We ran BEEF-vdW on Ru6CoSi7 (space group P4/mmm) and found that its density of electronic states g(E) within roughly 0.4 eV on either side of the Fermi level is 0.265 states/eV per atom.